At the ωB97X-D3(BJ) level, the gas-phase ligand exchange WOF4 + SiCl(CH3)3 → WOClF3 + SiF(CH3)3 shows a W-Cl distance (new bond in the first product) of 2.27 Å, a W-Cl Mayer bond order (new bond in the first product) of 1.13, a Hirshfeld charge on the W in the first product of 0.92 e, a Si-F distance (new bond in the second product) of 1.62 Å, a Si-F Mayer bond order (new bond in the second product) of 1.07 and a Hirshfeld charge on the Si in the second product of 0.45 e.

At the ωB97X-D3(BJ) level, the gas-phase ligand exchange Cp2WH2 + BCl3 → Cp2W(H)Cl + BHCl2 shows a W-Cl distance (new bond in the first product) of 2.45 Å, a W-Cl Mayer bond order (new bond in the first product) of 0.83, a Hirshfeld charge on the W in the first product of 0.27 e, a B-H distance (new bond in the second product) of 1.19 Å, a B-H Mayer bond order (new bond in the second product) of 0.98 and a Hirshfeld charge on the B in the second product of 0.16 e.